Computed values

According to a photodiode's simulation (drift-diffusion, with HSE06's gap and AMSET on r2SCAN's bands), Hf1 Mg1 O3 (R-3) (wavelength: 213, thickness: 1200, diameter: 40, bias: 3, gap: HSE06, bands: semilocal) has a photodiode quantum efficiency (QE) at 213 nm of 0.00 % and a bandwidth-efficiency product of 0.00 GHz.